- Al(CH$_3$CH(CH$_2$)CH$_3$)2F* → Al(CH$_3$CH(CH$_2$)CH$_3$)2* + F* on the Al-terminated NiAl(100) surface: rev-vdW-DF2 r(Al···F) of the scissile bond in the transition structure 3.42 angstrom, absolute value of the transition-state imaginary frequency, frozen slab 25 cm^-1, ZPE difference between transition state and initial state -0.02 eV
- gaseous Hf(NMe2)3(O2CH)⁺, doublet, cation of: tris(dimethylamido)(formato)hafnium: ωB97X-D3(BJ) energy of zero-point vibrations 7.330 eV
- wurtzite beryllium oxide, Cr interstitial defect: r2SCAN with HSE06 band edges (remark: a lower state may be missing; less sure for a partly filled d or f shell; the host's gap may be too narrow; the guest may have taken a host atom's site) (+/-) CTL above the VBM 7.01 eV, (+/-) CTL below the CBM 2.56 eV, (-/2-) CTL above the VBM 8.02 eV, (-/2-) CTL below the CBM 1.55 eV
- amorphous In-Ga-Zn oxide (In:Ga:Zn = 10:1:1), In atom (neighbours O at 2.10, 2.14, 2.14 and 2.21 Å; H at 1.80 Å; nearest metal In at 3.32 Å; 1.8 Å from the defect) at an O vacancy with one H 3.1 Å away (charge -1; as H on metal; the missing O was bonded to 4 In; the metals nearest to the vacant site are In at 1.7 Å, In at 1.9 Å, In at 2.2 Å, In at 3.1 Å and In at 3.7 Å): r2SCAN ΔSCF (remark: not checked against measurements; a learned potential made the glass; it may ionize in a larger cell; metals trap two of the electrons, and in HSE06 such forms are almost never as stable as charge +1; without the cell's charged background, about 0.2 eV higher per unit of positive charge) In 3d core-level binding energy shift relative to the In average in the defect-free film 0.16 eV
- C diffusion in bulk Mo: rev-vdW-DF2 (remark: the same calculation in r2SCAN missed its lab check) activation energy for interstitial C migration 1.26 eV
- single B atom on free-standing 1L h-BN with a one-ring hexavacancy, in the landing configuration: r2SCAN+rVV10 calculated electronic bandgap at the Gamma point (periodic sheet, 66 atoms) 1.65 eV
- the gas-phase abstraction IrCl(CO)3 + SiCl3 → Ir(CO)3 + SiCl4: ωB97M-V//ωB97X-D3(BJ) (remark: this method missed its lab check on activation energies; strong spin-orbit coupling is left out) activation enthalpy at 298 K relative to the separated reactants on the doublet surface -60.2 kJ mol⁻¹
- amorphous phase of As$_2$Se$_3$, one NH3 molecule: transition-state theory on r2SCAN on r2SCAN+rVV10 geometries (remark: not checked against measurements; a learned potential made the glass; uncertain by an order of magnitude or more; a real film may be far more permeable; in some cells one of the path's saddles is unconfirmed, so the barrier may be too low, or a lower path may be missing) decadic logarithm of the gas permeability coefficient in mol/(m s Pa), low-concentration limit, 200 °C, median of 5 model cells -22.8, decadic logarithm of the gas permeability coefficient in mol/(m s Pa), low-concentration limit, 400 °C, median of 5 model cells -20.4
- ordered Hf$_{0.5}$Zr$_{0.5}$O$_2$ in No. 7, oxygen divacancy, first O site with 2 Hf and 1 Zr neighbours (average 2.11 Å), second O site with 2 Hf and 2 Zr neighbours (average 2.19 Å), total moment 1 μB in the -1 charge state and 0 μB in the -2 state, -1 state in a metastable structure: HISS (remark: one charge is never the lowest (negative U); such values missed their lab check) E$_{em}$^vert (e⁻ capture, initial q = -1) 0.08 eV, vertical absorption energy for exciting an electron from the defect at charge -2 to the conduction band 1.67 eV
- monoclinic hafnium oxide in No. 14, substitutional Mg impurity at the Hf site neighboring an O monovacancy, O sublattice position coordinated by 4 Hf atoms, mean separation 2.20 Å, total spin magnetization 1 μB (charge state -1), 0 μB (charge state -2), metastable state of the -1 defect: DD-r2SCAN (remark: the host also self-traps holes; such values missed their lab check) spectral width of the emission at T = 0 K (h⁺ capture, initial q = -2) 0.49 eV
- the reaction Al(CH3)2Cl* → Al(CH3)2* + Cl* on Al-terminated RuAl(100) precovered with 5.6 Cl per nm², 1.07 nm² cell: r2SCAN+rVV10//rev-vdW-DF2 (remark: the same calculation in rev-vdW-DF2 missed its lab check on clean surfaces' barriers; the search may have missed a lower arrangement of the layer; only an estimate, as no saddle converged) energy barrier for the surface reaction from the adsorbed initial state 1.27 eV, transition-state destabilization relative to the clean surface, both energies referenced to the gas (positive = less stable) 0.46 eV
- pristine GaAs(110), F atom (bonded to C; F-C 1.37 Å; one of 4 alike) of intact adsorbed hexafluorobutadiene, θ = 0.74 nm⁻²: PBEsol ΔSCF on r2SCAN+rVV10 geometries (remark: its lab check passed, but had no case like this) F 1s core-level binding energy (CLBE, from the surface's pre-adsorption vacuum level, aligned to one measured peak) 691.59 eV